DFT results

| Crystal | Space group | Method | Result |
|---|---|---|---|
| Cl1 Cu1 Hg1 S1 | Pmma, no. 51 | HSE06+D3 | net magnetization 0.00 μB/atom |
| In1 K3 P2 | Ibam, no. 72 | r2SCAN | E_f -0.54 eV/atom |
| O4 Th1 Zr1 | P4/mmm, no. 123 | r2SCAN | V/N 12.8 Å^3/atom |
| Al2 Co4 Fe1 Nb1 | P4/mmm, no. 123 | r2SCAN | maximum local magnetic moment 3.08 μ_B; saturation magnetisation μ_0M_s 0.00 T; spin polarization ratio at the Fermi energy (absolute value) 0.0 %; energy by which FM order is favored over the best competing order -7 meV per magnetic atom |